Computed values

crystal	symmetry	case	theory	remark	E_surf [J m-2]	measured
wurtzite aluminum nitride	-	(10-10)-oriented surface, 13.5 Å film	r²SCAN	-	2.42	-
WRuO4	Cmmm, No. 65	(100)-oriented surface, 13.5 Å film	PBEsol	-	1.46	-
sphalerite-type zinc telluride	-	(110)-oriented surface, 12.7 Å film	PBE	doubtful: it includes the strain energy of another functional's geometry	0.27	surface energy 0.56 J/m² ((110) face, fracture energy, fracture experiments)
HfTiC2	R-3m, No. 166	(10-10)-oriented surface, 5.5 Å film	PBEsol	doubtful: it includes the strain energy of another functional's geometry	4.09	-
PbSbAsO6	P312, No. 149	(11-20)-oriented surface, 7.8 Å film	PET-MAD-S 1.6 (machine-learned potential)	-	0.97	-
SnGeO4	P21/c	(010) surface, 9.4 Å film	PBE	-	0.88	-
LaLuS3	P21/m	(100) surface, 6.9 Å film	PBE	-	0.60	-
GaAlSb2	Cm	(010) surface, 5.5 Å film	PBEsol	-	0.31	-